r2SCAN meta-GGA gives BeV2O4 in Pnma, orthorhombic a ρ of 4.45 g/cc, a decomposition energy ΔEd (compound minus competing phases) of 21 meV per atom and a cohesive energy of the solid of 6.22 eV atom⁻¹.
r2SCAN meta-GGA gives KScSnO4 in Pm a ρ of 4.02 g/cc, a decomposition energy ΔEd (compound minus competing phases) of 46 meV per atom and a cohesive energy of the solid of 5.31 eV atom⁻¹.
r2SCAN+U gives Li2CoTiO4 in P2/m, monoclinic a formation energy of -2.43 eV atom⁻¹.
r2SCAN+U+rVV10 predicts that NbVCl6 in P-31m, trigonal has a formation energy of -1.52 eV atom⁻¹.
Slack's formula on r2SCAN's elastic constants gives CaZrN2 in R-3m, rhombohedral a Slack-model lattice thermal conductivity κL at 300 K of 93.8 W/m·K.
HSE06 hybrid DFT gives Pb2TeO5 in C2/c a theoretical band gap Eg of 3.37 eV.
DFT (PBE) gives Cr4GaB4 in Immm a V/N of 9.0 Å³ per atom.
DFT (PBE) predicts that Zr4Os5Si3 in Amm2 has a V/N of 16.3 Å³ per atom.
r2SCAN meta-GGA predicts that Ce2Ni12P7 in P-6, hexagonal (remark: the magnetic order is undecided) has a magnetic moment per atom of 0.05 μB/atom.
r2SCAN meta-GGA gives YPS in P4/nmm a formation energy of -1.74 eV atom⁻¹.
r2SCAN meta-GGA predicts that MnBe3 in P4/mmm has a formation energy of -0.11 eV atom⁻¹.
r2SCAN+rVV10 gives Cs2AgBiCl6 double perovskite in Fm-3m, cubic a bulk elastic modulus of 31 GPa.